Computed values

Crystal & System & Method & Remark & Core-level Zn 2p binding-energy shift (relative to its element's mean in the defect-free film) [eV] \\
\hline
reduced-density amorphous InGaZnO4 (ρ = 4.75 g cm⁻³) & Zn atom (neighbours O at 1.94, 1.95, 1.95 and 2.01 Å; nearest metal In at 2.95 Å), no defects, quench #7 & r2SCAN ΔSCF & not checked against measurements; a learned potential made the glass & -0.49 \\